We ran r2SCAN+rVV10 on a Pca2_1 Hf₀.₅Zr₀.₅O₂ (001) slab in vacuum (6 cation layers) (P_s along c, interleaved Hf and Zr atomic layers, each surface carrying 2 H₂O and the positive one donating 1 H⁺ to the negative one, counts per 26 Å² cell) (remark: not checked against measurements; sensitive to the arrangement of H; the k-mesh can miss a band edge) and found that its ionization potential E_vac − E_VBM at the positively polarized surface is 6.00 eV, its ionization energy of the negative polar surface is 5.46 eV, its χ (P⁺ surface) is 1.51 eV, its χ (P⁻ surface) is 0.96 eV and its computed band-gap energy (counting any surface states) is 4.50 eV.

We ran r2SCAN+rVV10 on a free-standing HfO₂ slab (parent phase: monoclinic P21/c, orientation: (111), cation layers: 5) (surface oxygen replaced by fluorine (2 F per O), 4 O exchanged per side per 49 Å²) (remark: not checked against measurements; the k-mesh can miss a band edge) and found that its E_vac − E_VBM averaged over both surfaces is 9.99 eV, its average electron affinity (EA) of the top and bottom surfaces is 5.30 eV and its computed band-gap energy (counting any surface states) is 4.70 eV.

We ran r2SCAN+rVV10 on a free-standing (100) slab of antipolar orthorhombic (Pbca) ZrO₂ with 6 cation layers (planes indexed using lattice constants 10.1, 5.3, 5.1 Å, after adsorption of 1 HCl on each face of the 27 Å² cell) (remark: the same calculation in HSE06 missed its lab check; sensitive to the arrangement of H; the k-mesh can miss a band edge) and found that its bulk-referenced ionization potential (average of the two surfaces) is 8.40 eV.